| formula | case | theory | remark | ¹⁷O QCC (C_Q) [MHz] |
|---|---|---|---|---|
| amorphous InGaZnO4 | O atom (bonded to 1 Ga and 3 Zn at 1.83 to 2.13 Å), defect-free, quenched sample 5 | LAK on r²SCAN geometries | such values missed their lab check; a learned potential made the glass | -3.85 |
| In-Ga-Zn oxide (amorphous, 10:1:1 metal atomic ratio) | O atom (bonded to 3 In; 3.11 Å from the defect) at an O vacancy holding two H (charge +2; as one H on metal and a hydroxyl; the missing O was bonded to 3 In and 1 Zn; nearest metals In at 1.9 Å, In at 2.3 Å, Zn at 2.6 Å, In at 2.8 Å and In at 3.4 Å) | LAK on r²SCAN geometries | such values missed their lab check; a learned potential made the glass | -3.46 |
| In-Ga-Zn oxide (amorphous, 1:2:1 metal atomic ratio) | O atom (bonded to 2 Ga and 1 Zn; 3.81 Å from the defect) at an O vacancy holding two H (charge 0; as two H on metals; the missing O was bonded to 3 In; nearest metals In at 2.1 Å, In at 2.1 Å, In at 2.1 Å, Ga at 3.2 Å and Zn at 3.7 Å) | HSE06 on r²SCAN geometries | such values missed their lab check; a learned potential made the glass | 5.72 |
| In-Ga-Zn oxide (amorphous, 3:1:2 metal atomic ratio) | O atom (bonded to 2 In and 1 Ga; 2.58 Å from the defect) at an O vacancy holding one H (charge -1; as H on metal; the missing O was bonded to 3 In; nearest metals In at 1.5 Å, In at 2.2 Å, Ga at 2.5 Å, In at 2.7 Å and In at 3.5 Å) | LAK on r²SCAN geometries | such values missed their lab check; a learned potential made the glass; it may ionize in a larger cell; metals trap two of the electrons, and in HSE06 such forms are almost never as stable as charge +1; includes a lasting rearrangement of the glass | 5.83 |
| In-Ga-Zn oxide (amorphous, 4:1:1 metal atomic ratio) | O atom (bonded to 2 In and 2 Ga; 3.42 Å from the defect) at an O vacancy (charge +2; the missing O was bonded to 3 In and 1 Ga; nearest metals Ga at 2.1 Å, In at 2.5 Å, In at 2.5 Å, In at 2.6 Å and Zn at 2.8 Å) | LAK on r²SCAN geometries | such values missed their lab check; a learned potential made the glass | 3.21 |
| In-Ga-Zn oxide (amorphous, 2:1:1 metal atomic ratio) | O atom (bonded to 1 In, 1 Ga and 2 Zn; 3.07 Å from the defect) at interstitial H (charge -1; as H on metal; nearest metals Zn at 1.6 Å, Zn at 1.7 Å, In at 2.6 Å, Ga at 2.9 Å and Zn at 3.2 Å) | LAK on r²SCAN geometries | such values missed their lab check; a learned potential made the glass; usually not the lowest form at this charge; includes a lasting rearrangement of the glass | 2.54 |
| In-Ga-Zn oxide (amorphous, 5:1:3 metal atomic ratio) | O atom (bonded to 2 In, 1 Ga and 1 Zn; to 3 In and 1 Ga without the defect; 3.68 Å from the defect) at an O vacancy holding two H (charge +2; as one H on metal and a hydroxyl; the missing O was bonded to 3 In and 1 Zn; nearest metals In at 2.1 Å, In at 2.1 Å, In at 2.6 Å, Zn at 2.7 Å and In at 3.6 Å) | LAK on r²SCAN geometries | such values missed their lab check; a learned potential made the glass; includes a lasting rearrangement of the glass | 3.30 |